Simulation summary

According to HSE06 hybrid DFT, H at an interstitial site paired with substitutional Sr on the Hf site in o-hafnia (space group Pca2$_1$, orthorhombic) (q = 0, S = 1/2, approximately C1 symmetry) (remark: this charge is never the stable one; the electron may be partly the host's own) has a net spin on all the H atoms of 0.00 electrons, a net spin on all the Hf atoms of -0.02 electrons, a net spin on all the O atoms of 1.00 electrons and a net spin on all the Sr atoms of 0.02 electrons.
According to r2SCAN on HSE06 geometries, H at an interstitial site paired with H at an interstitial site in cubic yttria (q = -1, S = 1/2, approximately C3 symmetry) (remark: this charge is never the stable one) has a net spin on all the H atoms of 0.59 electrons, a net spin on all the O atoms of 0.41 electrons and a net spin on all the Y atoms of 0.00 electrons.